DFT results

At the r2SCAN+rVV10 level, monoclinic MnSb<sub>2</sub>S<sub>4</sub> (space group C2/m) (-1.5% biaxial strain in the (001) plane) shows a maximum local spin moment of 4.375 μ_B, a strain energy per atom of 2.733 meV per atom and a mean in-plane normal stress in the tension-positive convention of -1.264 GPa.

According to DFT (PBE), Ba2 Co1 Si3 (space group Fddd) has a maximum local spin moment of 1.050 μ_B.